{"formula": "monoclinic Sb6SSe3Te5", "sg": "Cm, monoclinic", "xc": "HISS", "electron effective mass m* [m_0]": 0.18}
{"formula": "rhombohedral TiHf3S8", "sg": "R-3m, rhombohedral", "case": "2D form, 3 ML", "xc": "HSEsol+SOC", "calculated electronic band gap [eV]": 1.31}
{"formula": "L10 PtCo", "case": "Mn on the Pt site (Mn_Pt), Mn doping level: 6.25%", "xc": "r2SCAN", "lattice parameter a [angstrom]": 2.670, "c [angstrom]": 3.734, "doped-site bond distance d_avg, averaged over the 12 nearest neighbours [angstrom]": 2.644, "volume change per atom [%]": -0.207}
{"formula": "tetragonal Mg3Ba4", "sg": "I4/mmm, tetragonal", "xc": "MACE-MPA-0 (machine-learned potential)", "formation energy per atom [eV/atom]": 0.00}